First-principles data

HSE06 run on ZrO2 [P42/nmc], Pd on Zr's site (remark: less sure for a partly filled d or f shell; an unsure finite-size correction; the host's gap may be too narrow) finished: transition level ε(6+/2+) measured from the VBM = 0.76 eV, transition level ε(6+/2+) measured down from the CBM = 4.98 eV